r2SCAN molecular dynamics gives the recoil ejection of N from the surface of pristine NbN(100) (kick along the outward normal to the N atom, which has 5 N-Nb bonds to the surface and is outermost, 0.78 nm² cell at 0 K) (remark: not checked against measurements) an estimated residual outward kinetic energy of N after escape, for a recoil energy of 7.93 eV of 0.22 eV and an estimated residual outward kinetic energy of N after escape, for a recoil energy of 10.35 eV of 2.84 eV.